First-principles data

compound  symmetry  system  method  remark  result
hafnia  Pca21  complex formed by a substitutional C impurity at the O site and a substitutional C impurity at the O site (C(O)–C(O)), charge +1, spin 1/2, on the O site with 4 Hf at a mean 2.18 Å and the O site with 4 Hf at a mean 2.18 Å, about C1 symmetry, nucleus: Hf with 5 O at 2.03 to 2.22 Å and 2 C at 2.23 to 2.26 Å, 2.23 Å from the atom with the most spin  r²SCAN on HSE06 geometries  the electron may be partly the host's own  Voronoi spin population of the atom 0.119 electrons
monoclinic zirconium dioxide  -  complex formed by a substitutional Cl impurity at the O site and a substitutional Hf impurity at the Zr site (Cl(O)–Hf(Zr)), charge 0, spin 1/2, on the O site with 3 Zr at a mean 2.09 Å, about C1 symmetry, nucleus: Zr with 7 O at 2.06 to 2.30 Å, 3.3 Å from the atom with the most spin  r²SCAN on HSE06 geometries  -  Voronoi spin population of the atom 0.022 electrons
4H-silicon carbide  -  complex formed by a C antisite on the Si site and a substitutional F impurity at the C site (C(Si)–F(C)), 4H polytype, charge 0, spin 1/2, on the hexagonal site of Si and the quasi-cubic site of C, about Cs symmetry, nucleus: Si with 4 C at 1.89 to 1.93 Å, 3.02 Å from the atom with the most spin, mean of 2 alike  PBEsol on HSE06 geometries  -  Voronoi spin population of the atom 0.014 electrons
diamond cubic Si  Fd-3m  Pt on Si's site next to Zn on Si's site, charge -1, spin 1/2, about Cs symmetry, nucleus: Si with 3 Si at 2.33 to 2.35 Å and 1 Zn at 2.35 Å, 3.9 Å from the atom with the most spin  hybrid DFT (HSE06)  sensitive to the k-mesh  Voronoi spin population of the atom 0.058 electrons; local s-channel spin population (PAW-sphere projection) 0.006 electrons; integrated p spin density inside the atomic PAW sphere 0.024 electrons
HZO  Pc  substitutional Sc impurity at the Hf site (Sc(Hf)), polar orthorhombic phase, Hf and Zr in alternate (001) planes, charge 0, spin 1/2, about C1 symmetry, nucleus: Hf with 7 O at 2.03 to 2.25 Å, 2.25 Å from the atom with the most spin  hybrid DFT (HSE06)  a lower, rearranged state exists  Voronoi spin population of the atom -0.012 electrons; integrated p spin density inside the atomic PAW sphere -0.001 electrons; Nd↑ − Nd↓ in the atom's PAW sphere -0.011 electrons
hafnon (hafnium orthosilicate)  -  complex formed by a Si antisite on the Hf site and a Si antisite on the Hf site (Si(Hf)–Si(Hf)), charge -1, spin 1/2, about C1 symmetry, nucleus: Hf with 8 O at 2.06 to 2.31 Å, 3.19 Å from the atom with the most spin  PBEsol on HSE06 geometries  this charge is never the stable one  Voronoi spin population of the atom 0.000 electrons
A-lanthana  -  substitutional Zn impurity at the La site (Zn(La)), charge 0, spin 1/2, about Cs symmetry, nucleus: La with 7 O at 2.31 to 2.70 Å, 2.7 Å from the atom with the most spin  PBEsol on HSE06 geometries  a lower, rearranged state exists  Voronoi spin population of the atom 0.009 electrons
cubic gallium(III) phosphide  -  complex formed by a substitutional O impurity at the P site and a substitutional Si impurity at the Ga site (O(P)–Si(Ga)), charge +1, spin 1/2, about Cs symmetry, nucleus: P with 4 Ga at 2.33 to 2.37 Å, 2.33 Å from the atom with the most spin, mean of 2 alike  PBEsol on HSE06 geometries  this charge is never the stable one  Voronoi spin population of the atom 0.037 electrons
zinc-blende SiGe  F-43m  Cd on Si's site, an ordered alloy, charge 0, spin 1, about C3v symmetry, nucleus: Si with 4 Ge at 2.38 to 2.41 Å, 2.38 Å from the atom with the most spin, mean of 6 alike  PBEsol on HSE06 geometries  the ground state is unsure; probably depends on the cell's size  Voronoi spin population of the atom 0.032 electrons
alpha-germanium  -  complex formed by C at a substitutional site and N at a substitutional site (C(Ge)–N(Ge)), at the measured lattice, charge 0, spin 1/2, about C3v symmetry, nucleus: Ge with 4 Ge at 2.44 to 2.50 Å, 3.88 Å from the atom with the most spin, mean of 6 alike  hybrid DFT (HSE06)  -  Voronoi spin population of the atom 0.008 electrons; local s-channel spin population (PAW-sphere projection) 0.001 electrons; integrated p spin density inside the atomic PAW sphere 0.005 electrons
α-Al2O3  R-3c  La on Al's site next to Mg on Al's site, charge 0, spin 1/2, about C1 symmetry, nucleus: Mg with 6 O at 1.89 to 2.27 Å, part of the defect, 2.27 Å from the atom with the most spin  DD-PBE0 on HSE06 geometries  -  Voronoi spin population of the atom -0.005 electrons
cassiterite (stannic oxide)  -  substitutional Mn impurity at the Sn site (Mn(Sn)), charge 0, spin 3/2, about D2h symmetry, nucleus: Sn with 6 O at 2.05 to 2.09 Å, 3.67 Å from the atom with the most spin, mean of 4 alike  hybrid DFT (HSE06)  -  Voronoi spin population of the atom 0.001 electrons; local s-channel spin population (PAW-sphere projection) 0.001 electrons; integrated p spin density inside the atomic PAW sphere 0.001 electrons